First-principles data

compound, symmetry, system, method, remark, result
C22H12Se4, P-1, -, rVV10, -, hole mass (harmonic mean over directions) 2.125 m_e; shear modulus (Hill average) 5.33 GPa; Young's modulus (Hill average) 14.36 GPa; Poisson's ratio (Hill average) 0.347
Ag3Cu5 intermetallic, P2/m, +1.5% biaxial strain in the (001) plane, LDA, "doubtful: the k-mesh, or the interpolation on it, may be too coarse", density of states within about 0.2 eV of the Fermi level 0.302 states/eV per atom
CsRbPdC2 (cesium rubidium palladium carbide), P3m1, -, r2SCAN+rVV10, -, mean electron mass 0.53 electron masses
Al3Ga4P6As, R3m, -, PET-OMat-S (machine-learned potential), without LO-TO splitting, top optical phonon 447 cm⁻¹
Ir3Pb4 intermetallic, R-3m, -, r2SCAN, -, density 14.74 g/cm³; mean distance to the nearest neighbour 2.760 Å; lattice constant a 4.314 Å; lattice constant c 29.47 Å; mean distance from the Pb site to its first shell of neighbours 2.934 Å
Pd6Co, C2/m, -, HSE06, -, volume 14.8 Å³ per atom
InSe (indium selenide), P4_12_12, -, r2SCAN, -, median energy of the optical transitions 4.009 eV
1T-HfTe2, -, "+1.6% uniaxial strain along [11-20], other dimensions held", OFR2, -, density of states within about 0.2 eV of the Fermi level 0.180 states/eV per atom; mean Fermi velocity 3.402 10⁵ m/s
MgLaIrGe2, I-4m2, +2.4% uniaxial strain along [001], PET-MAD-S 1.6 (machine-learned potential), -, "energy relative to the unstrained cell 2.087 meV/atom; uniaxial stress, positive in tension 1.462 GPa"
Hf2CSe, P63/mmc, +1.6% biaxial strain in the (0001) plane, PBEsol, -, volume 15.8 Å³ per atom
NiCdC2O6, R-3, -, PBEsol, doubtful, mean electron mass 7.20 electron masses
CuPN2, I-42d, -1.6% uniaxial strain along [001], PBEsol, -, volume 9.4 Å³ per atom